First-principles data

2H-molybdenum ditelluride | rev-vdW-DF2 | density ρ 7.66 g cm⁻³ | formation energy with respect to competing phases -77 meV/atom [expt.: density 7.7 g/cm³ (hexagonal, 298 K)]